Computed values

At the LAK on r2SCAN geometries level, an In atom (neighbours O at 2.04, 2.07, 2.08, 2.29 and 2.35 Å; nearest metal Zn at 3.09 Å; 2.56 Å from the defect) at an O vacancy (charge +2; the missing O was bonded to 2 In and 2 Zn; nearest metals In at 2.1 Å, Zn at 2.4 Å, In at 2.6 Å, Zn at 2.8 Å and Zn at 2.8 Å) in amorphous indium gallium zinc oxide with an atomic ratio of In:Ga:Zn = 5:1:3 (remark: such values missed their lab check, which had only other elements; a learned potential made the glass; includes a lasting rearrangement of the glass) shows a C_Q (e²qQ/h) of ¹¹⁵In of 257 MHz and a quadrupolar asymmetry parameter ηQ of 0.56. At the LAK on r2SCAN geometries level, an In atom (bonded to 5 O; 2.40 Å from the defect) at an O vacancy with one H 3.2 Å away (charge -1; as H on metal; the missing O was bonded to 4 In; the metals nearest to the vacant site are In at 1.8 Å, In at 1.8 Å, In at 2.4 Å, In at 3.8 Å and In at 3.8 Å) in amorphous In-Ga-O with In:Ga = 3:1 (remark: such values missed their lab check, which had only other elements; a learned potential made the glass; metals trap two of the electrons, and in HSE06 such forms are almost never as stable as charge +1; the sign means little, as η is near 1) shows a C_Q (e²qQ/h) of ¹¹⁵In of 232 MHz. According to r2SCAN with semicore states, an In atom (bonded to 5 O at 2.08 to 2.30 Å) in amorphous indium gallium zinc oxide with an atomic ratio of In:Ga:Zn = 3:1:1 (undefected host, quenched structure no. 8) (remark: such values missed their lab check, which had only other elements; a learned potential made the glass) has a C_Q (e²qQ/h) of ¹¹⁵In of -276 MHz. At the r2SCAN level, an In atom (with a share of the trapped electrons; neighbours O at 2.13, 2.14, 2.17 and 2.19 Å; nearest metal In at 2.72 Å; 1.77 Å from the defect) at an O vacancy (charge 0; the missing O was bonded to 3 In; nearest metals In at 1.8 Å, In at 2.0 Å, In at 2.5 Å, Zn at 3.4 Å and Ga at 3.5 Å) in amorphous indium gallium zinc oxide with an atomic ratio of In:Ga:Zn = 2:3:1 (remark: such values missed their lab check, which had only other elements; a learned potential made the glass) shows a C_Q (e²qQ/h) of ¹¹⁵In of 267 MHz and a quadrupolar asymmetry parameter ηQ of 0.19. At the r2SCAN level, an In atom (bonded to 5 O and 1 H; to 6 O without the defect; 1.92 Å from the defect) at an O vacancy holding two H (charge 0; as two H on metals; the missing O was bonded to 1 In and 2 Ga; nearest metals Ga at 2.0 Å, Ga at 2.2 Å, In at 2.3 Å, Ga at 2.8 Å and Ga at 3.5 Å) in amorphous In-Ga oxide (In:Ga = 1:2) (remark: such values missed their lab check, which had only other elements; a learned potential made the glass; the sign means little, as η is near 1) shows a C_Q (e²qQ/h) of ¹¹⁵In of -179 MHz and a quadrupolar asymmetry parameter ηQ of 0.91. At the LAK on r2SCAN geometries level, an In atom (bonded to 6 O; 2.77 Å from the defect) at interstitial H (charge +1; as a hydroxyl; nearest metals Ga at 2.3 Å, Ga at 2.6 Å, In at 2.8 Å, Zn at 2.9 Å and In at 3.0 Å) in amorphous InGaZnO4 (cooled at 3 K/ps) (remark: such values missed their lab check, which had only other elements; a learned potential made the glass; includes a lasting rearrangement of the glass) shows a C_Q (e²qQ/h) of ¹¹⁵In of -194 MHz. At the LAK on r2SCAN geometries level, an In atom (bonded to 4 O and 1 H; to 6 O without the defect; 1.93 Å from the defect) at interstitial H (charge -1; as H on metal; nearest metals In at 1.8 Å, In at 1.9 Å, In at 2.9 Å, In at 3.0 Å and Ga at 3.7 Å) in amorphous In-Ga oxide (In:Ga = 2:1) (remark: such values missed their lab check, which had only other elements; a learned potential made the glass; usually not the lowest form at this charge) shows a C_Q (e²qQ/h) of ¹¹⁵In of -188 MHz. At the LAK on r2SCAN geometries level, an In atom (bonded to 4 O; 3.16 Å from the defect) at interstitial H (charge +1; as a hydroxyl; nearest metals Ga at 2.4 Å, Ga at 2.4 Å, Ga at 2.8 Å, Zn at 3.0 Å and Ga at 3.1 Å) in amorphous indium gallium zinc oxide with an atomic ratio of In:Ga:Zn = 1:4:1 (remark: such values missed their lab check, which had only other elements; a learned potential made the glass) shows a C_Q (e²qQ/h) of ¹¹⁵In of 233 MHz. According to LAK on r2SCAN geometries, an In atom (bonded to 5 O; 3.91 Å from the defect) at interstitial H (charge -1; as H on metal; nearest metals Zn at 1.7 Å, In at 2.1 Å, In at 3.0 Å, Zn at 3.3 Å and In at 3.9 Å) in amorphous In-Zn-O with In:Zn = 2:1 (remark: such values missed their lab check, which had only other elements; a learned potential made the glass; usually not the lowest form at this charge) has a C_Q (e²qQ/h) of ¹¹⁵In of -170 MHz. At the r2SCAN level, an In atom (bonded to 4 O; 3.92 Å from the defect) at an O vacancy with one H 2.7 Å away (charge -1; as H on metal; the missing O was bonded to 1 In, 1 Ga and 1 Zn; the metals nearest to the vacant site are Ga at 1.6 Å, Zn at 1.7 Å, In at 2.3 Å, Zn at 3.2 Å and Zn at 3.7 Å) in amorphous indium gallium zinc oxide with an atomic ratio of In:Ga:Zn = 5:1:6 (remark: such values missed their lab check, which had only other elements; a learned potential made the glass; it may ionize in a larger cell; metals trap two of the electrons, and in HSE06 such forms are almost never as stable as charge +1; the sign means little, as η is near 1) shows a C_Q (e²qQ/h) of ¹¹⁵In of 262 MHz and a quadrupolar asymmetry parameter ηQ of 0.95. At the HSE06 on r2SCAN geometries level, an In atom (with a share of the trapped electrons; neighbours O at 2.08, 2.10, 2.15 and 2.20 Å; nearest metal In at 2.77 Å; 2.77 Å from the defect) at interstitial H (charge -1; as a hydroxyl; nearest metals Ga at 2.5 Å, In at 2.5 Å, In at 2.7 Å, In at 2.7 Å and In at 2.8 Å) in amorphous In-Ga oxide (In:Ga = 1:1) (remark: such values missed their lab check, which had only other elements; a learned potential made the glass; it may ionize in a larger cell; metals trap two of the electrons, and in HSE06 such forms are almost never as stable as charge +1; includes a lasting rearrangement of the glass) shows a C_Q (e²qQ/h) of ¹¹⁵In of -277 MHz and a quadrupolar asymmetry parameter ηQ of 0.83. According to r2SCAN, an In atom (bonded to 5 O and 1 H; to 6 O without the defect; 2.08 Å from the defect) at an O vacancy holding one H (charge +1; as H on metal; the missing O was bonded to 4 In; nearest metals In at 2.1 Å, In at 2.1 Å, In at 2.4 Å, In at 2.5 Å and In at 3.5 Å) in a-In₂O₃ (remark: such values missed their lab check, which had only other elements; a learned potential made the glass; the sign means little, as η is near 1) has a C_Q (e²qQ/h) of ¹¹⁵In of 157 MHz and a quadrupolar asymmetry parameter ηQ of 0.97. At the LAK on r2SCAN geometries level, an In atom (bonded to 5 O and 1 H; to 6 O without the defect; 1.95 Å from the defect) at an O vacancy with one H 4.6 Å away (charge -1; as H on metal; the missing O was bonded to 3 In and 1 Zn; the metals nearest to the vacant site are In at 1.7 Å, In at 2.3 Å, In at 2.5 Å, In at 2.5 Å and Zn at 3.5 Å) in amorphous In-Zn-O with In:Zn = 1:1 (remark: such values missed their lab check, which had only other elements; a learned potential made the glass; it may ionize in a larger cell; metals trap two of the electrons, and in HSE06 such forms are almost never as stable as charge +1) shows a C_Q (e²qQ/h) of ¹¹⁵In of 111 MHz. At the LAK on r2SCAN geometries level, an In atom (bonded to 6 O at 2.03 to 2.48 Å) in amorphous indium gallium zinc oxide with an atomic ratio of In:Ga:Zn = 3:2:1 (undefected host, quenched structure no. 5) (remark: such values missed their lab check, which had only other elements; a learned potential made the glass) shows a C_Q (e²qQ/h) of ¹¹⁵In of 297 MHz. At the HSE06 on r2SCAN geometries level, an In atom (bonded to 6 O; 3.68 Å from the defect) at interstitial H (charge -1; as H on metal; nearest metals Zn at 1.7 Å, In at 2.0 Å, Zn at 2.5 Å, Zn at 3.2 Å and In at 3.3 Å) in amorphous In-Zn-O with In:Zn = 5:1 (remark: such values missed their lab check, which had only other elements; a learned potential made the glass; usually not the lowest form at this charge; the sign means little, as η is near 1) shows a C_Q (e²qQ/h) of ¹¹⁵In of 167 MHz. According to r2SCAN, an In atom (bonded to 6 O; 3.62 Å from the defect) at interstitial H (charge -1; as a hydroxyl; nearest metals Zn at 2.5 Å, Zn at 2.6 Å, Zn at 2.6 Å, Zn at 2.6 Å and In at 2.7 Å) in amorphous indium gallium zinc oxide with an atomic ratio of In:Ga:Zn = 1:1:2 (remark: such values missed their lab check, which had only other elements; a learned potential made the glass; it may ionize in a larger cell; metals trap two of the electrons, and in HSE06 such forms are almost never as stable as charge +1; includes a lasting rearrangement of the glass) has a C_Q (e²qQ/h) of ¹¹⁵In of 127 MHz and a quadrupolar asymmetry parameter ηQ of 0.53.